Computed values

Calculations on a NH2-treated Ga dangling bond (N3 back-bonded) near the Si3N4/GaN interface on the polar faces (0.6 Å from the Si3N4/Ga-face GaN(0001) interface (interface 1), on the GaN side) with HSE06 (remark: one site in one model; the site was built around H, so may be tight; a lower structure may be missing; its depth differs with its charge; not checked against measurements) yield a free-radical NH2 binding energy (positive for binding), total charge 0 unchanged of 2.70 eV, a binding energy of NH2 (positive for bound) referenced to the free NH2 radical, E_F at the valence-band maximum of GaN of 0.14 eV, a binding energy (positive if bound) relative to a free NH2 radical, Fermi level at mid-gap of GaN of 1.75 eV and a binding energy relative to the gas-phase NH2 radical (positive when bound), Fermi energy at the CBM of GaN of 2.60 eV.
With HISS, we obtain for a Si dangling bond (backed by three Si) with added NH2 near the interface of HfO2 on Si(001) (0.7 Å into the Si from interface 2, the lower (001) face of Si against HfO2) (remark: one site in one model; the site was built around H, so may be tight; a lower structure may be missing; the passivant also bonds to other atoms; its depth differs with its charge; not checked against measurements) a free-radical NH2 binding energy (positive for binding), total charge 0 unchanged of 4.93 eV, a binding energy (positive if bound) relative to a free NH2 radical, Fermi level at the VBM of Si of 4.89 eV, a passivation energy relative to a free NH2 radical (positive for binding), mid-gap Fermi level in Si of 4.53 eV and a binding energy (positive if bound) relative to a free NH2 radical, Fermi level at the CBM of Si of 3.82 eV.